First-principles data

Crystal, Space group, System, Functional, Remark, Result
FePd2Ni5, I4/mmm, at 3 GPa, DFT (PBEsol), -, magnetic moment 0.79 μB/atom
Hf2NiSi2, C2/m, -, r²SCAN+rVV10, doubtful: it includes the strain energy of another functional's geometry, formation energy -0.92 eV/atom
orthorhombic CO2 (carbon dioxide), Pbcn, pressurized to 1.5 GPa, rVV10, -, theoretical smallest direct gap 6.333 eV
trigonal CoMoTi, P3m1, using the WMoCo cell parameters, r2SCAN meta-GGA, -, density of states within about 0.2 eV of the Fermi level 1.065 states/eV per atom; mean Fermi velocity 2.852 10⁵ m/s; spin polarisation near the Fermi level -6.00 %; largest spin moment on one atom 1.709 μB